## Ga4NAs2P (space group I-42m)
PET-OMat-S (machine-learned potential) results
directionally averaged lattice thermal conductivity κL at 300 K: 25.34 W/(m K)
lattice contribution to the thermal conductivity normal to the c axis at 300 K: 26.82 W/(m K)
c-axis lattice thermal conductivity at 300 K: 22.38 W/(m K)
average lattice thermal conductivity of the isotopically pure crystal at 300 K: 25.85 W/(m K)

## AlB7N8 (space group P3m1), -0.5% biaxial strain in the (0001) plane
PET-OMat-S (machine-learned potential) results
directionally averaged lattice thermal conductivity κL at 300 K: 248.7 W/(m K)
lattice contribution to the thermal conductivity normal to the c axis at 300 K: 325.4 W/(m K)
c-axis lattice thermal conductivity at 300 K: 95.43 W/(m K)
average lattice thermal conductivity of the isotopically pure crystal at 300 K: 327.9 W/(m K)

## copper scandium oxide (space group C2/m)
PBEsol results
directionally averaged lattice thermal conductivity κL at 300 K: 16.86 W/(m K)
lattice contribution to the thermal conductivity normal to the c axis at 300 K: 15.52 W/(m K)
c-axis lattice thermal conductivity at 300 K: 19.52 W/(m K)
average lattice thermal conductivity of the isotopically pure crystal at 300 K: 17.06 W/(m K)

## ordered Mg0.5Zn0.5O (space group P-3m1), +1% uniaxial strain along [0001]
r²SCAN results
directionally averaged lattice thermal conductivity κL at 300 K: 6.888 W/(m K)
lattice contribution to the thermal conductivity normal to the c axis at 300 K: 8.251 W/(m K)
c-axis lattice thermal conductivity at 300 K: 4.161 W/(m K)
average lattice thermal conductivity of the isotopically pure crystal at 300 K: 7.043 W/(m K)